Computed values

crystal & symmetry & method & result \\
\hline
La₂O₁₂S₃ & C2/c & r²SCAN & O 2p electron count per atom (filled states) 4.8; occupied O 2p band center relative to the valence band maximum -2.67 eV \\
CuMgZr & I4mm & r²SCAN & total magnetic moment per atom 0.27 μB per atom \\
Ca3EuMn2O8 & P4mm & r2SCAN+U & average QTAIM charge of Ca 1.59 e; average QTAIM charge of Eu 1.90 e; average QTAIM charge of Mn 1.94 e; average QTAIM charge of O -1.32 e \\
Ba3SbAs & P21/c & r2SCAN+rVV10 & As 4s electron count per atom (filled states) 1.8; occupied As 4s band center relative to the valence band maximum -8.84 eV; As 4p electron count per atom (filled states) 5.0; occupied As 4p band center relative to the valence band maximum -0.89 eV \\